First-principles data

Within MACE-MPA-0 (machine-learned potential), mercury(II) sulfate (HgSO4) (Pmn2_1, orthorhombic) is found to have a shear modulus (Hill average) of 17.69 GPa and a Young's modulus (Hill average) of 47.31 GPa.
Hf2NP (R-3m, rhombohedral) was studied in PET-OMat-S (machine-learned potential), where its shear modulus (Hill average) equals 110.3 GPa, its Young's modulus (Hill average) equals 276.2 GPa, its elastic constant C11 equals 310.2 GPa, its elastic constant C12 equals 110.9 GPa, its elastic constant C13 equals 122.2 GPa and its elastic constant C33 equals 339.4 GPa.
PtSi3Zr4 (Pm, monoclinic) was studied in MACE-MPA-0 (machine-learned potential), where its volume equals 18.3 Å³ per atom.
Within MACE-MPA-0 (machine-learned potential), CoFeNi2 (P4mm) (-1% uniaxial strain along [001]) is found to have an energy relative to the unstrained cell of 0.547 meV/atom and a uniaxial stress, positive in tension of -1.515 GPa.